Task: estimate the HSE06 + Boltzmann transport with a constant mean free path result for As1 Ti1 Zr1 [I4/mmm, tetragonal] (r2SCAN-optimized geometry) (remark: not checked against measurements).
Answer: relative resistivity change in a transverse magnetic field (orbital effect, averaged over three axes, B times mean free path of 100 T nm) 2.7 %, relative resistivity change in a transverse magnetic field (orbital effect, averaged over three axes, B times mean free path of 1000 T nm) 72 %, orbital Δρ/ρ (B ∥ I, three-axis average, Bℓ = 100 T nm) 1.4 % and orbital Δρ/ρ (B ∥ I, three-axis average, Bℓ = 1000 T nm) 26 %

Task: estimate the HSE06 + Boltzmann transport with a constant mean free path result for La3 Tl5 [Cmcm, orthorhombic] (crystal structure from r2SCAN, cell edges b, a, c in order of increasing length) (remark: not checked against measurements).
Answer: relative resistivity change in a transverse magnetic field (orbital effect, averaged over three axes, B times mean free path of 100 T nm) 4.6 %, relative resistivity change in a transverse magnetic field (orbital effect, averaged over three axes, B times mean free path of 1000 T nm) 88 %, orbital Δρ/ρ (B ∥ I, three-axis average, Bℓ = 100 T nm) 1.8 % and orbital Δρ/ρ (B ∥ I, three-axis average, Bℓ = 1000 T nm) 24 %

Task: estimate the LAK + Boltzmann transport with a constant mean free path result for La1 Pt1 [Cmcm, orthorhombic] (r2SCAN-optimized geometry with lattice parameters a < c < b) (remark: not checked against measurements).
Answer: relative resistivity change in a transverse magnetic field (orbital effect, averaged over three axes, B times mean free path of 100 T nm) 1.5 %, relative resistivity change in a transverse magnetic field (orbital effect, averaged over three axes, B times mean free path of 1000 T nm) 31 %, orbital Δρ/ρ (B ∥ I, three-axis average, Bℓ = 100 T nm) 0.75 % and orbital Δρ/ρ (B ∥ I, three-axis average, Bℓ = 1000 T nm) 16 %

Q: What does LAK + Boltzmann transport with a constant mean free path give for I1 Se8 Ta2 [I422, tetragonal] (r2SCAN-optimized geometry) (remark: not checked against measurements; without dispersion, so weakly bound layers or chains may lie too far apart)?
A: The relative resistivity change in a transverse magnetic field (orbital effect, averaged over three axes, B times mean free path of 100 T nm) is 4.6 %, the relative resistivity change in a transverse magnetic field (orbital effect, averaged over three axes, B times mean free path of 1000 T nm) is 48 %, the orbital Δρ/ρ (B ∥ I, three-axis average, Bℓ = 100 T nm) is 3.9 % and the orbital Δρ/ρ (B ∥ I, three-axis average, Bℓ = 1000 T nm) is 54 %.

Task: estimate the PBEsol + Boltzmann transport with a constant mean free path result for lacunar spinel GaTa<sub>4</sub>Se<sub>8</sub> (r2SCAN-optimized geometry) (remark: not checked against measurements).
Answer: relative resistivity change in a transverse magnetic field (orbital effect, averaged over three axes, B times mean free path of 100 T nm) 0.90 %, relative resistivity change in a transverse magnetic field (orbital effect, averaged over three axes, B times mean free path of 1000 T nm) 33 %, orbital Δρ/ρ (B ∥ I, three-axis average, Bℓ = 100 T nm) 0.22 % and orbital Δρ/ρ (B ∥ I, three-axis average, Bℓ = 1000 T nm) 4.1 %

Q: What does r²SCAN + Boltzmann transport with a constant mean free path give for Rh3 Si2 Y1 [P6/mmm, hexagonal] (r2SCAN-optimized geometry) (remark: not checked against measurements)?
A: The relative resistivity change in a transverse magnetic field (orbital effect, averaged over three axes, B times mean free path of 100 T nm) is 1.8 %, the relative resistivity change in a transverse magnetic field (orbital effect, averaged over three axes, B times mean free path of 1000 T nm) is 32 %, the orbital Δρ/ρ (B ∥ I, three-axis average, Bℓ = 100 T nm) is 0.67 % and the orbital Δρ/ρ (B ∥ I, three-axis average, Bℓ = 1000 T nm) is 12 %.

Q: What does HSE06 + Boltzmann transport with a constant mean free path give for As2 Hf3 [Pnma, orthorhombic] (relaxed using the r2SCAN functional, b the shortest axis and a the longest) (remark: not checked against measurements)?
A: The relative resistivity change in a transverse magnetic field (orbital effect, averaged over three axes, B times mean free path of 100 T nm) is 2.5 %, the relative resistivity change in a transverse magnetic field (orbital effect, averaged over three axes, B times mean free path of 1000 T nm) is 49 %, the orbital Δρ/ρ (B ∥ I, three-axis average, Bℓ = 100 T nm) is 1.2 % and the orbital Δρ/ρ (B ∥ I, three-axis average, Bℓ = 1000 T nm) is 18 %.

Q: What does PBEsol + Boltzmann transport with a constant mean free path give for Ni2 Si1 Zn3 [Fd-3m, cubic] (r2SCAN-optimized geometry) (remark: not checked against measurements)?
A: The relative resistivity change in a transverse magnetic field (orbital effect, averaged over three axes, B times mean free path of 100 T nm) is 3.8 %, the relative resistivity change in a transverse magnetic field (orbital effect, averaged over three axes, B times mean free path of 1000 T nm) is 52 %, the orbital Δρ/ρ (B ∥ I, three-axis average, Bℓ = 100 T nm) is 2.4 % and the orbital Δρ/ρ (B ∥ I, three-axis average, Bℓ = 1000 T nm) is 35 %.

Task: estimate the r²SCAN + SOC + Boltzmann transport with a constant mean free path result for Hg2 Sn2 Sr1 [C2/m, monoclinic] (relaxed using the r2SCAN functional, b the shortest axis and a the longest) (remark: not checked against measurements).
Answer: relative resistivity change in a transverse magnetic field (orbital effect, averaged over three axes, B times mean free path of 100 T nm) 3.1 %, relative resistivity change in a transverse magnetic field (orbital effect, averaged over three axes, B times mean free path of 1000 T nm) 93 %, orbital Δρ/ρ (B ∥ I, three-axis average, Bℓ = 100 T nm) 1.3 % and orbital Δρ/ρ (B ∥ I, three-axis average, Bℓ = 1000 T nm) 26 %

Task: estimate the r²SCAN + SOC + Boltzmann transport with a constant mean free path result for B2 Ir3 Y1 [P6/mmm, hexagonal] (r2SCAN-optimized geometry) (remark: not checked against measurements).
Answer: relative resistivity change in a transverse magnetic field (orbital effect, averaged over three axes, B times mean free path of 100 T nm) 1.7 %, relative resistivity change in a transverse magnetic field (orbital effect, averaged over three axes, B times mean free path of 1000 T nm) 46 %, orbital Δρ/ρ (B ∥ I, three-axis average, Bℓ = 100 T nm) 0.72 % and orbital Δρ/ρ (B ∥ I, three-axis average, Bℓ = 1000 T nm) 13 %

Task: estimate the LAK + Boltzmann transport with a constant mean free path result for Rb1 Te6 [C2/c, monoclinic] (crystal structure from r2SCAN, cell edges b, a, c in order of increasing length) (remark: not checked against measurements; without dispersion, so weakly bound layers or chains may lie too far apart).
Answer: relative resistivity change in a transverse magnetic field (orbital effect, averaged over three axes, B times mean free path of 100 T nm) 2.5 %, relative resistivity change in a transverse magnetic field (orbital effect, averaged over three axes, B times mean free path of 1000 T nm) 120 %, orbital Δρ/ρ (B ∥ I, three-axis average, Bℓ = 100 T nm) 1.4 % and orbital Δρ/ρ (B ∥ I, three-axis average, Bℓ = 1000 T nm) 51 %

Q: What does PBEsol + Boltzmann transport with a constant mean free path give for Ag4 Sc1 [I4/m, tetragonal] (r2SCAN-optimized geometry) (remark: not checked against measurements)?
A: The relative resistivity change in a transverse magnetic field (orbital effect, averaged over three axes, B times mean free path of 100 T nm) is 1.2 %, the relative resistivity change in a transverse magnetic field (orbital effect, averaged over three axes, B times mean free path of 1000 T nm) is 31 %, the orbital Δρ/ρ (B ∥ I, three-axis average, Bℓ = 100 T nm) is 0.73 % and the orbital Δρ/ρ (B ∥ I, three-axis average, Bℓ = 1000 T nm) is 15 %.

Q: What does r²SCAN + SOC + Boltzmann transport with a constant mean free path give for Ga5 Pd1 [I4/mcm, tetragonal] (r2SCAN-optimized geometry) (remark: not checked against measurements)?
A: The relative resistivity change in a transverse magnetic field (orbital effect, averaged over three axes, B times mean free path of 100 T nm) is 4.0 %, the relative resistivity change in a transverse magnetic field (orbital effect, averaged over three axes, B times mean free path of 1000 T nm) is 110 %, the orbital Δρ/ρ (B ∥ I, three-axis average, Bℓ = 100 T nm) is 1.8 % and the orbital Δρ/ρ (B ∥ I, three-axis average, Bℓ = 1000 T nm) is 28 %.

Task: estimate the r²SCAN + SOC + Boltzmann transport with a constant mean free path result for La2Pd2Pb [P4/mbm] (r2SCAN structure) (remark: not checked against measurements).
Answer: relative resistivity change in a transverse magnetic field (orbital effect, averaged over three axes, B times mean free path of 100 T nm) 2.6 %, relative resistivity change in a transverse magnetic field (orbital effect, averaged over three axes, B times mean free path of 1000 T nm) 56 %, orbital Δρ/ρ (B ∥ I, three-axis average, Bℓ = 100 T nm) 0.61 % and orbital Δρ/ρ (B ∥ I, three-axis average, Bℓ = 1000 T nm) 6.6 %

Task: estimate the PBEsol + Boltzmann transport with a constant mean free path result for In1 La1 Pd2 [P6<sub>3</sub>/mmc, hexagonal] (r2SCAN-optimized geometry) (remark: not checked against measurements).
Answer: relative resistivity change in a transverse magnetic field (orbital effect, averaged over three axes, B times mean free path of 100 T nm) 2.5 %, relative resistivity change in a transverse magnetic field (orbital effect, averaged over three axes, B times mean free path of 1000 T nm) 43 %, orbital Δρ/ρ (B ∥ I, three-axis average, Bℓ = 100 T nm) 1.6 % and orbital Δρ/ρ (B ∥ I, three-axis average, Bℓ = 1000 T nm) 19 %

Task: estimate the LAK + Boltzmann transport with a constant mean free path result for Zr5Sb3S [P63/mcm] (r2SCAN structure) (remark: not checked against measurements).
Answer: relative resistivity change in a transverse magnetic field (orbital effect, averaged over three axes, B times mean free path of 100 T nm) 4.5 %, relative resistivity change in a transverse magnetic field (orbital effect, averaged over three axes, B times mean free path of 1000 T nm) 92 %, orbital Δρ/ρ (B ∥ I, three-axis average, Bℓ = 100 T nm) 2.1 % and orbital Δρ/ρ (B ∥ I, three-axis average, Bℓ = 1000 T nm) 26 %